Simulation summary

formula & case & functional & remark & result \\
\hline
amorphous SiO2 with 4.1 OH per nm² & dicarbonyl(methylcyclopentadienyl)(nitrosyl)molybdenum adsorbed on a full inhibitor layer of (dimethylamino)trimethylsilane (bound by SiMe3(NMe2) + H* → SiC3H9* + C2H7N; 2.8 per nm²), less one molecule per cell,, 1.45 nm² cell, gas at 10 Pa & transition-state theory on rev-vdW-DF2//r2SCAN+rVV10 & not checked against measurements; one patch of a glass that a learned potential made; the slab has a lower form; with estimated vibrations & log10(equilibrium coverage) of the molecularly adsorbed species at 250 °C, as a fraction of sites and with reactions neglected -8.5 \\
clean tungsten (110) surface & reaction [C4H12NSi]* + MoCp2H2 → H* + [C4H12NSi]MoH(C5H5)2* (MoCp2H2 = bis(cyclopentadienyl)dihydridomolybdenum) at a full inhibitor layer of bis(dimethylamino)dimethylsilane (bound by SiMe2(NMe2)2 → SiC4H12N* + C2H6N*; 1.3 per nm²), 1.48 nm² surface unit cell, gas-phase pressure of 10 Pa & transition-state theory on optB88-vdW//r2SCAN+rVV10 & not checked against measurements; from a constrained structure, not a true saddle; other bonds change too; with estimated vibrations & base-10 logarithm of the per-site net rate in s⁻¹ at 150 °C, assuming no competing reactions -25.9; base-10 logarithm of the per-site net rate in s⁻¹ at 250 °C, assuming no competing reactions -21.1; base-10 logarithm of the per-site net rate in s⁻¹ at 350 °C, assuming no competing reactions -17.8 \\
chlorinated monoclinic HfO2(-111), with 2.3 terminal Cl and 6.9 bridging Cl per nm² & Mo(CO)6 adsorbed, 1.31 nm² cell & transition-state theory on ωB97M-V//r2SCAN+rVV10 & not checked against measurements; includes the strain of a crowded layer & decadic logarithm of the molecular desorption rate constant in s⁻¹ at 150 °C 11.6; decadic logarithm of the molecular desorption rate constant in s⁻¹ at 250 °C 12.6 \\
clean ruthenium (0001) surface & tricarbonyl(trimethylenemethane)ruthenium adsorbed on a full inhibitor layer of diethyl disulfide (bound by Et2S2 → 2 C2H5S*; 2.5 per nm²), less one molecule per cell,, 1.57 nm² supercell & optB88-vdW//r2SCAN+rVV10 & not checked against measurements & energy change on adsorption of the intact molecule (negative if bound) -1.41 eV \\